Calculated properties

At the DFT-PBE level, vanadium dioxide (space group Pa-3) shows a magnetic moment per atom of 0.33 μ_B/atom. At the r2SCANh level, PbThO2(TeO3) (space group Cm) shows a magnetic moment per atom of 0.00 μ_B/atom. At the DFT-r2SCAN level, RbNaTe (space group P4/nmm) shows a magnetic moment per atom of 0.00 μ_B/atom. At the DFT-PBE level, Li3Ga (space group R-3m) shows a magnetic moment per atom of 0.00 μ_B/atom. According to r2SCAN+rVV10, SrMgSiS4 (space group I-4) has a magnetic moment per atom of 0.00 μ_B/atom. At the DFT-r2SCAN level, Ta6Fe2Ni (space group I4/mcm) shows a magnetic moment per atom of 0.00 μ_B/atom. According to DFT-r2SCAN, PuNb2O6 (space group Pmc21) has a magnetic moment per atom of 0.00 μ_B/atom. At the r2SCANh level, AcO(N3) (space group I4/mmm) shows a magnetic moment per atom of 0.00 μ_B/atom.